RPBE ΔSCF on r2SCAN+rVV10 geometries gives an O atom (in C5MoO5; bonded to C, and to 3 Mo of the surface) of the adsorbed product of the step Mo(CO)6 → Mo(CO)5* + CO* on adsorbate-free Mo(110) (surface coverage 0.89 nm⁻²) (remark: not checked against measurements; the product may have lower forms) a chemical shift ΔEb of the O 1s photoelectron line against C-bonded O in Mo hexacarbonyl vapour, on adding the substrate's work function before adsorption of -3.35 eV.